Computed values

We ran ωB97M-V//PBE0-D3(BJ) on the gas-phase reaction CoCl2(AsH3) → CoCl2 + AsH3 (remark: this method missed its lab check) and found that its reaction Gibbs energy, Δ$_{r}$G, at T = 298 K and p = 1 bar is 8 kJ/mol, its reaction Gibbs energy, Δ$_{r}$G, at T = 500 K and p = 1 bar is -16 kJ/mol and its reaction Gibbs energy, Δ$_{r}$G, at T = 700 K and p = 1 bar is -41 kJ/mol.